According to PBE, a neutral vacancy on the Zn sublattice in defect chalcopyrite Al₂Se₄Zn (vs. pure elements, 35 atoms/cell) has a ΔEf of 3.3 eV.

At the PET-OMat-S (machine-learned potential) level, a neutral O vacancy (site 2 of 3) in Ta2O5 (Cmmm) (28-atom cell, Ta-rich) shows a ΔEf of 1.9 eV.

According to SevenNet-0 (machine-learned potential), a neutral vacancy on the S sublattice (site 1 of 3) in MoS₃TaTe (P3m1) (vs. pure elements, 24 atoms/cell) (remark: doubtful: it includes the strain energy of another functional's geometry) has a ΔEf of 2.8 eV.

At the PBEsol level, a neutral Cu interstitial defect in AsCaO₆Sb (P312) (vs. pure elements, 27 atoms/cell) shows a ΔEf of 2.9 eV.

At the RPBE level, a neutral vacancy on the H sublattice in HLuS (P4/nmm) (vs. pure elements, 24 atoms/cell) (remark: doubtful: it includes the strain energy of another functional's geometry) shows a ΔEf of 1.0 eV.

At the r2SCAN level, a neutral O interstitial in Ti2C (Fd-3m) (24-atom cell, C-rich) shows a ΔEf of -6.2 eV.

According to PBE+D3(BJ), a neutral As-on-Ga antisite in CuAu-ordered Ga2SbAs (P-4m2) (32-atom cell, from the pure elements) (remark: doubtful: it includes the strain energy of another functional's geometry) has a ΔEf of 1.5 eV.

According to MACE-MPA-0+D3(BJ) (machine-learned potential), a neutral vacancy on the Ga sublattice (site 1 of 3) in ordered In₀.₂₅Ga₀.₇₅Se (P3m1) (vs. pure elements, 32 atoms/cell) has a ΔEf of 2.4 eV.

At the PBE+D3(BJ) level, a neutral native Al interstitial in Al₂As₆Ga₃In (P3m1) (vs. pure elements, 36 atoms/cell) (remark: doubtful: it includes the strain energy of another functional's geometry) shows a ΔEf of 2.5 eV.

At the r2SCAN level, a neutral vacancy on the N sublattice in willemite-II N₄Si₃ (56-site supercell, μ_N at the N-rich limit) (remark: doubtful: it includes the strain energy of another functional's geometry) shows a ΔEf of 6.0 eV.

At the optB88-vdW level, a neutral vacancy on the Ge sublattice in A15 Cr₃Ge (32-site supercell, μ_Cr at the Cr-rich limit) shows a ΔEf of 2.3 eV.

According to PET-OMat-S (machine-learned potential), a neutral Al vacancy in InAlPAs (R3m) (under -1.5% of biaxial strain in the (0001) plane (on the ordered crystal's own axes), 28-atom cell, from the pure elements) has a ΔEf of 1.7 eV.